First-principles data

DFT-PBEsol run on ZrTiSi4 in Amm2 finished: density of states within about 0.4 eV of the Fermi level = 0.276 states/eV per atom